According to HSE06 + SOC, mobile holes (h⁺) in AgMoO3F (space group No. 11) has a Seebeck coefficient at 300 K and a carrier concentration of 1e+18 cm⁻³ of 754 μV/K, a Seebeck coefficient at 300 K and a carrier concentration of 1e+19 cm⁻³ of 556 μV/K, a Seebeck coefficient at 300 K and a carrier concentration of 1e+20 cm⁻³ of 358 μV/K and a Seebeck coefficient at 300 K and a carrier concentration of 1e+21 cm⁻³ of 172 μV/K.
At the r2SCAN+U level, Ba2FeUO6 (space group Fm-3m) (at 600 K) shows a third-order force as a percentage of the second-order force for classical thermal displacements of 19, a 4ph percentage of the scattering rate of heat-carrying modes of 21 and a tunnelling contribution as a percentage of thermal conductivity of 20.
According to HSE06, the Sc 2p3/2 core level of Sc3AlO6 (space group R-3) has a binding energy with respect to the top of the valence band of 397.59 eV.
According to r2SCAN+rVV10, Rb2S5 (space group No. 19) (at 300 kelvin) has a single-grain lattice thermal conductivity κ_l (a axis, 100 nm grain) of 0.39 W/(m·K), a phonon thermal conductivity in the b direction inside one 100 nm grain of 0.51 W/(m·K) and a lattice contribution to the thermal conductivity along c within one grain of size 100 nm of 0.31 W/(m·K).
At the r2SCAN level, In4GeS4 (space group No. 205) shows a maximum polar LO phonon wavenumber of 330 cm-1.
At the r2SCAN level, La6NbO12 (space group R-3) (remark: may be too low, without LO-TO splitting) shows a max. phonon frequency of 676 cm-1.
At the r2SCAN+rVV10 level, Sr3CaS4 (space group No. 123) shows a formation energy of -2.47 eV atom⁻¹.
At the r2SCAN level, Bi3SnO7 (space group No. 20) shows an energy above hull (E_hull) of 67 meV per atom, a cohesion energy of 4.07 eV atom⁻¹, a mass per unit volume of 8.85 g/cm^3 and a DFT+SOC formation energy of -1.210 eV atom⁻¹.